compound, space group, case, method, remark, result
(010)-oriented Gd3HK3NO5 surface, Cmc21, -, DFT (r2SCAN), -, ionization energy 2.87 eV
Al4Cd2S7, Fmm2, -, G0W0@r2SCAN (with r2SCAN's spin-orbit coupling added), -, "calculated spin-orbit-corrected G0W0 minimum direct gap 3.29 eV; calculated ΔE_g (direct minus fundamental, SOC-corrected G0W0) 0.12 eV"
hafnium molybdate, P-31c, -, DFT (r2SCAN), -, cell volume per atom 16.1 Å3/atom
scandium monosilicide, I41/amd, elements: metals, DFT (r2SCAN), another defect is cheaper, lowest E_f (antisite pair) 4.67 eV
CsRuIr2As3, P21/m, (10-1) surface, DFT (r2SCAN), -, surface energy γ 0.17 J m⁻²
Ca4S5Sn, C2/m, -, DFT (r2SCAN), -, ΔH_f -2.03 eV/atom
Ba3HN2O2P, Pnma, carriers: holes, "HSE06 with spin-orbit coupling where it matters, averaged at 300 K, over all directions", -, average hole effective mass (HSE06) 2.41 m₀
NaSnP, P63mc, -, r2SCAN+rVV10, -, ΔH_f -0.36 eV/atom
(0001)-oriented Ba3Ge2Sr surface, P-62m, -, DFT (r2SCAN), -, surface energy γ 0.50 J m⁻²
FeOF, Pbam, -, "a learned potential, on slabs that it relaxed and DFT didn't", -, "mean surface energy γ of the equilibrium morphology (slabs relaxed by ML force field, not by DFT) 0.98 J m⁻²; relative area of the predominant {hkl} family on the equilibrium crystal shape (ECS), from MLIP-optimized slabs without DFT reoptimization 40 %; equilibrium crystal shape (ECS) flatness (slabs relaxed by ML potential, not DFT) 1.6; elongation of the Wulff polyhedron based on surface slabs relaxed by a machine-learned force field instead of DFT 1.22; sphericity Ψ of the Wulff construction from slabs optimized with a machine-learned interatomic potential and not with DFT 0.88"
(010)-oriented AsSc2Si surface, Cmcm, -, r2SCAN+rVV10, -, vacuum work function 4.36 eV
MgPb2Se3, P-3m1, -, hybrid DFT (HSE06), -, calculated band gap 0.79 eV
(103)-oriented AlAs5In4 surface, C2, -, DFT (r2SCAN), -, surface energy γ 0.62 J m⁻²
BiCl4Fe, P4/nnc, -, hybrid DFT (HSE06), -, "calculated smallest direct band-gap energy E_g,dir 3.21 eV; calculated E_g^SOC 2.96 eV"
C5Nd6O6, P-1, -, DFT (r2SCAN), -, cell volume per atom 16.4 Å3/atom
As2HfMg, R-3m, hydrogen in an interstitial position (H_i), DFT (r2SCAN), -, single-atom hydrogen binding energy in the host -1.09 eV; ΔV on adding one H atom 3.5 Å3; total magnetic moment of the cell with one extra H atom relative to the pristine cell 0.00 μ_B